Computed values

Formula & Symmetry & Case & Functional & Result & lab value \\
\hline
In$_6$PAs$_5$ & Cm & - & GFN1-xTB (tight binding) & G$_{Hill}$ 14.32 GPa; Young's modulus (Voigt–Reuss–Hill average) 39.51 GPa; Poisson's ratio (Hill) 0.380; H$_V$ (empirical estimate) 2.162 GPa; longitudinal sound velocity v$_l$ (polycrystalline) 3.686 km s⁻¹; v$_t$ (polycrystal) 1.622 km s⁻¹ & - \\
ditungsten nitride & P-31m & -1% (0001) biaxial strain & r2SCAN & calculated band-gap energy 0.00 eV & - \\
K2NiF4-type Sr$_2$HfO$_4$ & - & - & PBE & lattice constant a 4.115 angstrom; lattice constant c 12.83 angstrom; ρ$_{calc}$ 6.388 g cm⁻³; average nearest-neighbour interatomic distance 2.173 angstrom; shortest bond length from O to its first coordination sphere 2.057 angstrom; largest O–ligand distance in the first coordination shell 2.103 angstrom & - \\
Si$_2$GeO$_6$ & C222 & - & SevenNet-0+D3(BJ) (machine-learned potential) & ΔH$_f$ -2.44 eV/atom & - \\
BiNbC2 & P63mc & at 1 GPa & LDA & calculated E$_g$ (direct) 0.924 eV & - \\
arsenic(III) selenide & - & two-dimensional structure & PBEsol & CBM depth below vacuum 3.80 eV & - \\
stannic sulfide & I4/m & -1.5% [001] uniaxial strain & PBEsol & mean lateral strain ε$_{lat}$ 0.682 % & - \\
palladium diphosphide & C2/c & +1.5% (001) biaxial strain & r2SCAN & calculated band-gap energy 0.57 eV & unstrained PdP2 (C2/c): band gap 0.65 eV \\
tetragonal HfSrB4C4 & P4/m & - & PET-OMAD-S (machine-learned potential) & incompressibility 184 GPa & - \\
SnSiGe$_2$ & R3m & +0.8% (0001) biaxial strain & MACE-MPA-0 (machine-learned potential) & strain energy E$_s$ 1.079 meV per atom; mean in-plane normal stress in the tension-positive convention 0.845 GPa & - \\
ZrVS$_4$ & P-3m1 & - & r2SCAN & total magnetic moment per atom 0.17 μB/atom & - \\
In$_4$GaAlP$_6$ & Cm & - & rVV10 & electron band mass 0.09 m_0 & - \\